Simulation summary

At the HSE06 hybrid DFT level, C₃H₆ClNO (P2₁/c) shows a calculated min. direct gap of 6.54 eV and a calculated Eg^SOC of 6.49 eV. At the HSE06 hybrid DFT level, CsHg₂UI₆ (R-3) shows a calculated min. direct gap of 1.69 eV. At the HSE06 hybrid DFT level, RbSn₂MoF₈ (P-1) shows a calculated min. direct gap of 3.75 eV. At the HSE06 hybrid DFT level, AgCuPu₂O₈ (P-1) shows a calculated min. direct gap of 1.83 eV. According to HSE06 hybrid DFT, Fe₁₀O₁₁F₉ (Pm) has a calculated min. direct gap of 2.03 eV. At the HSE06 hybrid DFT level, TlCeF₅ (Immm) shows a calculated min. direct gap of 3.17 eV, a calculated Eg^SOC of 3.06 eV and a calculated minimum direct band gap with spin-orbit coupling of 3.06 eV. At the HSE06 hybrid DFT level, Ag3AsS4 (P-43n) shows a calculated min. direct gap of 1.39 eV and a calculated Eg^SOC of 1.38 eV. At the r2SCAN meta-GGA level, AgHgVO₄ (C2) shows a calculated min. direct gap of 2.07 eV and a calculated Eg^SOC of 1.63 eV. According to HSE06 hybrid DFT, Na₂SnSi₂O₇ (P-1) has a calculated min. direct gap of 5.63 eV, a calculated Eg^SOC of 5.63 eV and a calculated minimum direct band gap with spin-orbit coupling of 5.63 eV. According to HSE06 hybrid DFT, Na₆SrCl₈ (Fm-3m) has a calculated min. direct gap of 6.59 eV and a calculated Eg^SOC of 6.55 eV. According to HSE06 hybrid DFT, Ba₃(BO₃)₂ (Pnnm) has a calculated min. direct gap of 4.73 eV and a calculated Eg^SOC of 4.73 eV. At the HSE06 hybrid DFT level, ordered Cs₁.₅Rb₀.₅TcO₄ (C2/m) shows a calculated min. direct gap of 1.57 eV. At the HSE06 hybrid DFT level, LiMn₂(PO₄)₂ (P2₁) shows a calculated min. direct gap of 1.17 eV. According to HSE06 hybrid DFT, ZrSnSe4 (Cmc21) has a calculated min. direct gap of 1.07 eV, a calculated Eg^SOC of 1.01 eV and a calculated minimum direct band gap with spin-orbit coupling of 1.05 eV. At the HSE06 hybrid DFT level, strontium vanadate chlorapatite (Sr₅V₃O₁₂Cl) shows a calculated min. direct gap of 5.64 eV and a calculated Eg^SOC of 5.58 eV. At the HSE06 hybrid DFT level, Li₂VO₂F₂ (Cm) shows a calculated min. direct gap of 2.72 eV.